Calculated properties

FeCN2 [P63/mmc] by PBEsol+DMFT (remark: not the ground state) → maximum dynamically screened moment of a d shell in the paramagnetic state 3.702 μ_B, maximum short-time (τ = 0) d-shell moment 3.748 μ_B
MnCoSb [Fm-3m, No. 225], Ga_Sb (site 1 of 2), substituted fraction x = 1/8 by PBEsol+DMFT → maximum dynamically screened moment of a d shell in the paramagnetic state 3.738 μ_B, maximum short-time (τ = 0) d-shell moment 3.849 μ_B
MnGaGe [P4/nmm] by PBEsol+DMFT → maximum dynamically screened moment of a d shell in the paramagnetic state 2.438 μ_B, maximum short-time (τ = 0) d-shell moment 2.922 μ_B
TiTaSb [I4/mmm] by PBEsol+DMFT → maximum dynamically screened moment of a d shell in the paramagnetic state 0.244 μ_B, maximum short-time (τ = 0) d-shell moment 1.691 μ_B, mass enhancement factor 1.229
(100) Rb2RuCl5Br surface [I4mm, No. 107], 7.0 Å thick film by PBEsol+DMFT → maximum dynamically screened moment of a d shell in the paramagnetic state 1.758 μ_B, maximum short-time (τ = 0) d-shell moment 2.137 μ_B
NaMoTl2F6 [Fm-3m, No. 225], In_Tl, substituted fraction x = 1/6 by PBEsol+DMFT → maximum dynamically screened moment of a d shell in the paramagnetic state 2.858 μ_B, maximum short-time (τ = 0) d-shell moment 2.956 μ_B
Pd3NiSe4 [P42/m, No. 84], Cr_Pd (site 1 of 2), substituted fraction x = 1/12 by PBEsol+DMFT → maximum dynamically screened moment of a d shell in the paramagnetic state 4.130 μ_B, maximum short-time (τ = 0) d-shell moment 4.223 μ_B
Ta3MoZn8 [P3m1, No. 156] by PBEsol+DMFT → maximum dynamically screened moment of a d shell in the paramagnetic state 0.084 μ_B, maximum short-time (τ = 0) d-shell moment 1.744 μ_B
Ta3TiC4 [I4/mmm, No. 139] by PBEsol+DMFT → maximum dynamically screened moment of a d shell in the paramagnetic state 0.000 μ_B, maximum short-time (τ = 0) d-shell moment 1.502 μ_B, mass enhancement factor 1.025
MnB2TiO6 [R-3, No. 148] by PBEsol+DMFT → maximum dynamically screened moment of a d shell in the paramagnetic state 4.850 μ_B, maximum short-time (τ = 0) d-shell moment 4.865 μ_B
Sr2CuO3 [Immm] by PBEsol+DMFT → maximum dynamically screened moment of a d shell in the paramagnetic state 0.128 μ_B, maximum short-time (τ = 0) d-shell moment 0.758 μ_B
CuMoO4-III [P-1], Li substituting for Mo, 1 in 4 by PBEsol+DMFT (remark: not the ground state) → maximum dynamically screened moment of a d shell in the paramagnetic state 0.648 μ_B, maximum short-time (τ = 0) d-shell moment 0.966 μ_B
Mn2IrAl [F-43m, No. 216] by PBEsol+DMFT → maximum dynamically screened moment of a d shell in the paramagnetic state 3.577 μ_B, maximum short-time (τ = 0) d-shell moment 3.744 μ_B
(100) CaNi2SiAs surface [I4mm, No. 107], 6.0 Å thick film by PBEsol+DMFT → maximum dynamically screened moment of a d shell in the paramagnetic state 0.109 μ_B, maximum short-time (τ = 0) d-shell moment 0.973 μ_B, mass enhancement factor 1.205
Mn4SnO8 [C2/m], neutral O vacancy (site 2 of 3), 26-atom cell by PBEsol+DMFT (remark: not the ground state) → maximum dynamically screened moment of a d shell in the paramagnetic state 4.836 μ_B, maximum short-time (τ = 0) d-shell moment 4.852 μ_B
(010) HfNb11 surface [Cmmm, No. 65], 7.0 Å thick film by PBEsol+DMFT → maximum dynamically screened moment of a d shell in the paramagnetic state 0.185 μ_B, maximum short-time (τ = 0) d-shell moment 1.803 μ_B, mass enhancement factor 1.142